Simulation summary

Q: What does r2SCAN give for ScZrFe4 [No. 216]?
A: The site moments (Sc) is -0.67 μB, the site moments (Zr) is -0.83 μB and the site moments (Fe) is 2.51 μB.

Task: estimate the r2SCAN result for NaAlSe2 [No. 140].
Answer: formation energy -1.2 eV/atom

Q: What does r2SCAN give for Sc2Mg3Co2 [Cmmm]?
A: The shear modulus is 36.5 GPa, the Young's modulus is 90.3 GPa, the Poisson ratio is 0.24, the density is 3.44 g/cm³, the hydrostatic bulk modulus is 56.8 GPa and the universal anisotropy index is 1.3.

Q: What does r2SCAN give for YGa2Al [No. 123]?
A: The field gradient Vzz (Al) is 2.23 ×10²¹ V/m², the field gradient's asymmetry (Al) is 0.00, the quadrupole coupling size (Al) is 7.91 MHz and the highest NQR line (Al) is 2.37 MHz.

Task: estimate the r2SCAN result for Zr4FePt [No. 97].
Answer: colour CIELAB (L*) 81, colour CIELAB (a*) 1, colour CIELAB (b*) 5 and colour CIELAB (C*) 5

Task: estimate the r2SCAN result for CuZn2InSe4 [No. 121].
Answer: bulk modulus 63 GPa

Task: estimate the r2SCAN result for K2BaNpO5 [No. 71].
Answer: sizes of spin moments (with spin-orbit coupling, Np) 0.93 μB

Task: estimate the r2SCAN result for Ca2Pt3Sn [R-3m].
Answer: states at the Fermi level 0.46 per eV per atom

Task: estimate the r²SCAN+rVV10 result for Cs2NaSb [No. 194].
Answer: hole mass (in the ab plane) 3.3 m_e and hole mass (along c) 3.3 m_e

Q: What does r2SCAN give for Ca3Ni4Ga7 [No. 12]?
A: The interband ε2 (0.5 eV) is 94, the interband ε2 (0.75 eV) is 64, the interband ε2 (1 eV) is 41, the interband ε2 (1.25 eV) is 31, the interband ε2 (1.5 eV) is 26 and the interband ε2 (2 eV) is 19.

Task: estimate the r2SCAN result for Co3Ga2Al [No. 123].
Answer: states at the Fermi level 0.30 per eV per atom

Task: estimate the r²SCAN+rVV10 result for CuHgH2F8 [No. 2].
Answer: states at Fermi level with spin-orbit coupling 0.27 per eV per atom

Q: What does r²SCAN+rVV10 give for Rb2HgCl4 [No. 11]?
A: The hole mass (along b) is 0.56 m_e and the hole mass (at 7° from c) is 37 m_e.

Q: What does r2SCAN give for Sr2Zn7Al [P-4m2]?
A: The formation energy is -0.3 eV/atom.

Q: What does r²SCAN+U give for groutite (manganese(III) oxyhydroxide)?
A: The elastic constant (C44) is 43.2 GPa, the elastic constant (C55) is 52.6 GPa and the elastic constant (C66) is 51.8 GPa.

Task: estimate the r²SCAN+rVV10 result for SrPtBi [P-6m2].
Answer: reflectance (450 nm) 45 %, reflectance (550 nm) 37 %, reflectance (633 nm) 32 % and reflectance (650 nm) 32 %

Q: What does r2SCAN give for Cu5AlP [No. 123]?
A: The permittivity at 633 nm (ε1) is -5.4 and the permittivity at 633 nm (ε2) is 14.

Q: What does r2SCAN give for Ir5PdAl6 [Cmmm]?
A: The shear modulus is 59.5 GPa, the Young's modulus is 165 GPa, the Poisson ratio is 0.38, the density is 12.6 g/cm³, the hydrostatic bulk modulus is 235 GPa and the universal anisotropy index is 17.

Q: What does r²SCAN+U give for AgCu2F5 [No. 11]?
A: The field gradient Vzz (Ag) is 2.79 ×10²¹ V/m², the field gradient's asymmetry (Ag) is 0.17, the field gradient Vzz (Cu) is -22.2 ×10²¹ V/m², the field gradient's asymmetry (Cu) is 0.58, the quadrupole coupling size (Cu) is 118 MHz and the highest NQR line (Cu) is 62.3 MHz.

Task: estimate the r2SCAN result for W5Mo [Cmmm].
Answer: colour CIELAB (L*) 79, colour CIELAB (a*) -2, colour CIELAB (b*) 3 and colour CIELAB (C*) 3

Task: estimate the r2SCAN result for Ag2In2GeS6 [Cc].
Answer: electron mass (at 2° from [10−1]) 0.24 m_e, electron mass (at 2° from [101]) 0.26 m_e and electron mass (along b) 0.28 m_e

Task: estimate the r2SCAN result for Sn3W(PO4)6 [R3].
Answer: field gradient Vzz (W) -2.04 ×10²¹ V/m² and field gradient's asymmetry (W) 0.00

Task: estimate the r2SCAN result for Zr4C2Sb [No. 63].
Answer: plasma frequency 2.78 eV, rms Fermi velocity 4.20 ×10⁵ m/s, resistivity times mean free path 28.0 ×10⁻¹⁶ Ω m², lowest plasma frequency 2.19 eV, highest plasma frequency 3.46 eV and resistivity times mean free path along best axis 18.5 ×10⁻¹⁶ Ω m²

Q: What does r2SCAN give for CaYPt4Sn2 [P-6m2]?
A: The nearest neighbours (Pt–Sn) is 2.70 Å, the nearest neighbours (Y–Pt) is 2.99 Å and the nearest neighbours (Ca–Pt) is 3.04 Å.